r2SCAN gives the (10-10) surface of Mg4Au3In (space group R-3m) (6.8 Å film) (remark: doubtful: the cells may differ in a second way, such as a distortion that only some of them made, so their differences needn't come from the stated change) a surface energy σ of 0.85 J m-2. BEEF-vdW gives a (10-10)-oriented La2Cu6P3 surface (space group P-62m) (film thickness 12.4 Å) (remark: doubtful: it includes the strain energy of another functional's geometry) a surface energy σ of 1.00 J m-2. PBEsol gives a (001)-oriented ZrTa4C5 surface (space group I4/mmm) (film thickness 11.2 Å) a surface energy σ of 1.94 J m-2. LDA predicts that a (110)-oriented MgZrNi2Bi2 surface (space group I-42d) (film thickness 4.4 Å) (remark: doubtful: it includes the strain energy of another functional's geometry) has a surface energy σ of 1.26 J m-2.